Computed values

| Compound | Symmetry | Functional | Lowest q = 0 optical phonon frequency ν_opt (minus sign if imaginary) [1/cm] |
|---|---|---|---|
| CoMoSi | F-43m | DFT (PBEsol) | 274.5 |